First-principles data

At the r2SCAN meta-GGA level, Na4CuPdF8 (space group #2) (remark: doubtful) shows a calculated energy band gap of 1.2 eV.